DFT results

Crystal; Space group; System; Method; Remark; Result; experimental value
Pt2FeNi2Si2; C2/m; -; SevenNet-0 (machine-learned potential); -; mean atomic volume 13 Å³ per atom; -
Zr3RuAl3Ge2; P31m; -; DFT-r2SCAN; -; "lattice parameter a 6.663 Å; c-axis lattice parameter 4.057 Å"; -
ScTaS4; P2/m; sheet, 2L; r2SCAN+D3(BJ); -; cleavage energy Ecl 0.4 J/m2; -
MgZn3Sn2O8; C2/m; F-for-O substitution (F_O) (next to 1 Mg, 2 Sn and 1 Zn), substituted fraction x = 1/16; r2SCAN+D3(BJ); doubtful: it includes the strain energy of another functional's geometry; substitutional energy 0.9 eV; -
Mg3PtAl3Ge2; P-62m; -; PET-OMAD-S (machine-learned potential); -; softest optical mode frequency at q = 0 (negative if unstable) 118.7 cm-1; -
Pt3Ga; I4/mcm; -; DFT-r2SCAN; -; "lattice parameter a 5.508 Å; c-axis lattice parameter 7.914 Å; density 18.12 g/cm3; mean nearest-neighbour (NN) spacing 2.604 Å; mean interatomic distance between gallium and its 12 nearest neighbouring atoms 2.775 Å"; a = 5.492, c = 7.81 Å (γ1', SiU3 type)
MnSe; R-3m; -; PBEsol+DMFT; not the ground state; "max. long-lived d moment (PM state) 4.223 Bohr magnetons; max. instantaneous d moment 4.292 Bohr magnetons"; -
TaMo (001) surface; Pmmm; 11.4 Å thick film; DFT-r2SCAN; -; calculated energy gap 0.0 eV; -
YIr2B2 (010) surface; Fddd; 6.9 Å thick film; HSE12; -; density of states within about 0.2 eV of the Fermi energy 0.339 states/eV per atom; -
InGaSn2; P4/mmm; Zn substituting for In, 1 in 8; DFT (LDA); doubtful: the cells may differ in a second way, such as a distortion that only some of them made, so their differences needn't come from the stated change; density of states within about 0.4 eV of the Fermi energy 0.470 states/eV per atom; -
Sc3In2GaN6; P-3m1; -; DFT-r2SCAN; -; "lattice parameter a 3.194 Å; c-axis lattice parameter 15.57 Å"; -
BaPdSi3; I4mm; -; DFT-HSE06; -; density of states within about 0.4 eV of the Fermi energy 0.285 states/eV per atom; -
Nb8V; I4/mmm; neutral vacant Nb site (Va_Nb) (14-fold site), simulation box of 27 atoms; DFT-r2SCAN; -; "average outward displacement of the defect's nearest neighbors -0.021 Å; max. displacement of host atoms 0.148 Å"; -
Ag5Cu4; P31m; neutral vacant Ag site (Va_Ag) (next to 6 Ag and 6 Cu), simulation box of 27 atoms; DFT-r2SCAN; -; density of states within about 0.4 eV of the Fermi energy 0.275 states/eV per atom; -
Cd4HgSe5; R3m; (11-20) surface, 6.5 Å film; DFT-HSE06; -; CBM depth below vacuum 4.0 eV; -
La2YPt4Ga3; C222; -; DFT-r2SCAN; -; density of states within about 0.4 eV of the Fermi energy 0.587 states/eV per atom; -